Simulation summary

We ran r2SCAN on neutral boron in an interstitial position (Bᵢ) in LaAg₅ (F4̄3m) (supercell of 24 atoms) and found that its average DOS within approximately ±0.4 eV of the Fermi level is 0.453 states/eV per atom.
We ran HSE12s on WMo3S2Te6 (Pm) and found that its average DOS within approximately ±0.4 eV of the Fermi level is 0.195 states/eV per atom.
When neutral nitrogen in an interstitial position (Nᵢ) in MgRhSi₂ (Cmcm) (supercell of 32 atoms) is calculated with HSE06, the average DOS within approximately ±0.4 eV of the Fermi level is 0.207 states/eV per atom.
We ran r2SCAN on a neutral tantalum-on-tungsten antisite (Ta_W) in Ta₂WSi₂ (P4/mbm) (supercell of 30 atoms) and found that its average DOS within approximately ±0.4 eV of the Fermi level is 0.499 states/eV per atom.